Calculated properties

Formula  Case  Method  Remark  Result
the reaction SiBrCl3* → SiCl3* + Br* on Si-terminated NbSi2(10-12)  -  harmonic transition-state theory on r²SCAN+rVV10//rev-vdW-DF2  the same calculation in rev-vdW-DF2 missed its lab check on barriers  log10 of the forward rate constant in s⁻¹ (200 °C) 8.0; log10 of the forward rate constant in s⁻¹ (300 °C) 8.8; log10 of the forward rate constant in s⁻¹ (400 °C) 9.3; log10 of the backward rate constant in s⁻¹ (300 °C, per site at unit coverages) -2.4; log10 of the reaction probability per collision from the gas (300 °C) -4.3
the reaction Mo(NH3)F5* → Mo(NH2)(HF)F4* on Mo/N-terminated β-Mo2N(001)  -  harmonic transition-state theory on optB88-vdW//rev-vdW-DF2  the same calculation in rev-vdW-DF2 missed its lab check on barriers; a reactant or product has no intact minimum; further bonds break past the saddle  log10 of the forward rate constant in s⁻¹ (200 °C) 7.6; log10 of the forward rate constant in s⁻¹ (300 °C) 8.6; log10 of the forward rate constant in s⁻¹ (400 °C) 9.3
elementary step *RhF5 + *AlH3F → *RhHF5 + *AlH2F on the Rh(111) surface  -  harmonic transition-state theory on rev-vdW-DF2  this method missed its lab check on barriers; a much lower path may exist; only an estimate, as no saddle converged; further bonds break past the saddle  log10 of the forward rate constant in s⁻¹ (200 °C, per site at unit coverages) -9.4; log10 of the forward rate constant in s⁻¹ (300 °C, per site at unit coverages) -5.5; log10 of the forward rate constant in s⁻¹ (400 °C, per site at unit coverages) -2.7
N(CH3)3 transfer from adsorbed Al(N(CH3)3) to the Al-terminated RuAl(100) surface leaving an adsorbed Al atom  -  harmonic transition-state theory on RPBE//rev-vdW-DF2  only an estimate, as no saddle converged  log10 of the forward rate constant in s⁻¹ (200 °C) 9.9; log10 of the forward rate constant in s⁻¹ (300 °C) 10.4; log10 of the forward rate constant in s⁻¹ (400 °C) 10.8
CH3CCH2* → CH2CCH2* + H* on the Si-terminated NiSi2(111) surface  -  harmonic transition-state theory on RPBE//rev-vdW-DF2  -  log10 of the forward rate constant in s⁻¹ (200 °C) 0.7; log10 of the forward rate constant in s⁻¹ (300 °C) 2.6; log10 of the forward rate constant in s⁻¹ (400 °C) 4.0; log10 of the backward rate constant in s⁻¹ (300 °C, per site at unit coverages) 5.5
reaction P2* → 2 P* on Si-terminated MnP-type RhSi(011) (axes b < a < c)  -  harmonic transition-state theory on RPBE//rev-vdW-DF2  -  log10 of the forward rate constant in s⁻¹ (200 °C) 10.1; log10 of the forward rate constant in s⁻¹ (300 °C) 10.6; log10 of the forward rate constant in s⁻¹ (400 °C) 11.0; log10 of the backward rate constant in s⁻¹ (300 °C, per site at unit coverages) 7.9
formation of Al(CH3CH(CH2)CH3)2Br* and TaBr4* from Al(CH3CH(CH2)CH3)2* and TaBr5* on the Al termination of Al3Ta(110)  -  harmonic transition-state theory on rev-vdW-DF2  this method missed its lab check on barriers; a lower minimum lies just before the saddle  log10 of the forward rate constant in s⁻¹ (200 °C, per site at unit coverages) 12.6; log10 of the forward rate constant in s⁻¹ (300 °C, per site at unit coverages) 12.5; log10 of the forward rate constant in s⁻¹ (400 °C, per site at unit coverages) 12.4
CCC(a) → C2(a) + C(a), NiSi(111), Ni/Si termination  -  harmonic transition-state theory on optB88-vdW//rev-vdW-DF2  the same calculation in rev-vdW-DF2 missed its lab check on barriers; a much lower path may exist  log10 of the forward rate constant in s⁻¹ (200 °C) -8.1; log10 of the forward rate constant in s⁻¹ (300 °C) -4.3; log10 of the forward rate constant in s⁻¹ (400 °C) -1.6
the reaction HCOOH* → COOH* + H* on Ru(0001) precovered with 1.3 (EtCp) per nm²  1.59 nm² cell  harmonic transition-state theory on r²SCAN+rVV10//rev-vdW-DF2  the same calculation in rev-vdW-DF2 missed its lab check on clean surfaces' barriers  log10 of the forward rate constant in s⁻¹ (200 °C) 13.0; log10 of the forward rate constant in s⁻¹ (300 °C) 13.1; log10 of the forward rate constant in s⁻¹ (400 °C) 13.1; log10 of the backward rate constant in s⁻¹ (300 °C, per site at unit coverages) 3.2
reaction AlH3(N(CH3)3)* → AlH2(N(CH3)3)* + H* on Mo(110) precovered with 5.3 Br per nm²  cell cross-section 1.12 nm^2  harmonic transition-state theory on RPBE//rev-vdW-DF2  the layer rearranges into a higher form than its reference, and a lower one may exist; it may split as it lands; may be too fast, as any rise to the separated fragments isn't counted  log10 of the forward rate constant in s⁻¹ (200 °C) 11.1; log10 of the forward rate constant in s⁻¹ (300 °C) 11.5; log10 of the forward rate constant in s⁻¹ (400 °C) 11.7
elementary step Ti(NH2)F4* + H* → Ti(NH2)F3* + HF* on N/Ti-terminated TiN(100)  -  harmonic transition-state theory on rev-vdW-DF2  this method missed its lab check on barriers; a reactant or product has no intact minimum  log10 of the forward rate constant in s⁻¹ (200 °C, per site at unit coverages) -4.4; log10 of the forward rate constant in s⁻¹ (300 °C, per site at unit coverages) -1.3; log10 of the forward rate constant in s⁻¹ (400 °C, per site at unit coverages) 0.9
dissociation of adsorbed cyclo[C(CH2CH3)(SiH)CHCHCHCH] into adsorbed EtCp and SiH on the Si-terminated IrSi(011) surface (lattice parameters b < a < c)  -  harmonic transition-state theory on RPBE//rev-vdW-DF2  no saddle, as the path falls straight to the products  log10 of the forward rate constant in s⁻¹ (200 °C) 8.8; log10 of the forward rate constant in s⁻¹ (300 °C) 9.5; log10 of the forward rate constant in s⁻¹ (400 °C) 10.0; log10 of the backward rate constant in s⁻¹ (300 °C, per site at unit coverages) 7.6